| Crystal | Space group | Theory | Remark | Result |
|---|---|---|---|---|
| F24 Mo1 P7 Pt2 | #160 | r2SCAN+rVV10 | the magnetic order is undecided | maximum atomic magnetic moment μ_max 1.14 Bohr magnetons; magnetization 0.07 T |
| EuB2O4 | C2/c | r²SCAN | the magnetic order is undecided | maximum atomic magnetic moment μ_max 6.72 Bohr magnetons; magnetization 1.02 T; energy of the lowest non-ferromagnetic order relative to the ferromagnetic state 0.0 meV per magnetic atom |